| Formula | Case | Method | Remark | Result |
|---|---|---|---|---|
| a-HfO₂ (6.7 OH/nm²) | reaction O-H* + HfI4 → O-HfI3* + HI at a full inhibitor layer of bis(dimethylamino)dimethylsilane (bound by SiMe2(NMe2)2 + H* → SiC4H12N* + C2H7N; 1.7 per nm²), less one molecule per cell,, 1.19 nm² surface unit cell, gas-phase pressure of 10 Pa | transition-state theory on optB88-vdW//r2SCAN+rVV10 | not checked against measurements; one patch of a glass that a learned potential made; other bonds change too; with estimated vibrations | Arrhenius activation energy of desorption of the gaseous product (250 °C) 0.60 eV; log10 of the rate constant of desorption of the gaseous product in s⁻¹ (250 °C) 9.7 |
| a-Si₃N₄ with 4.3 NH₂/nm² and 4.3 NH/nm² | reaction N-H* + MoO2Cl2 → N-MoO2Cl* + HCl at a full inhibitor layer of CF3C2H4SH (bound by CF3C2H4SH + NH2* → C3H4SF3* + NH3; 3.4 per nm²), less one molecule per cell,, 1.16 nm² surface unit cell, gas-phase pressure of 10 Pa | transition-state theory on r2SCAN+rVV10 | not checked against measurements; its edge-sharing tetrahedra may be unusually reactive; one patch of a glass that a learned potential made; the reference layer relaxed to a lower form; the slab has a lower form; with estimated vibrations | Arrhenius activation energy of desorption of the gaseous product (400 °C) 0.48 eV; log10 of the prefactor of desorption of the gaseous product in s⁻¹ (400 °C) 16.0; log10 of the rate constant of desorption of the gaseous product in s⁻¹ (400 °C) 12.4 |
| amorphous SiO2 with 4.1 OH per nm² | reaction O-H* + Hf(NMe2)4 → O-Hf(NMe2)3* + HNMe2 (Hf(NMe2)4 = tetrakis(dimethylamido)hafnium) at a full inhibitor layer of butyltrihydroxysilane (bound by Si(nBu)(OH)3 + H* → SiC4H11O2* + H2O; 2.8 per nm²), less one molecule per cell,, 1.45 nm² cell, gas at 10 Pa | transition-state theory on r2SCAN+rVV10 | not checked against measurements; one patch of a glass that a learned potential made; the slab has a lower form; with estimated vibrations | Arrhenius activation energy of desorption of the gaseous product (250 °C) 0.67 eV; log10 of the prefactor of desorption of the gaseous product in s⁻¹ (250 °C) 16.8; log10 of the rate constant of desorption of the gaseous product in s⁻¹ (250 °C) 10.4 |
| a-Al₂O₃ (7.2 OH/nm²) | reaction O-H* + GaMe3 → O-GaMe2* + CH4 (GaMe3 = trimethylgallium), 1.11 nm² surface unit cell, gas-phase pressure of 10 Pa | transition-state theory on r2SCAN+rVV10 | not checked against measurements; one patch of a glass that a learned potential made; the slab has a lower form | Arrhenius activation energy of desorption of the gaseous product (250 °C) 0.07 eV; log10 of the prefactor of desorption of the gaseous product in s⁻¹ (250 °C) 12.5; log10 of the rate constant of desorption of the gaseous product in s⁻¹ (250 °C) 11.8 |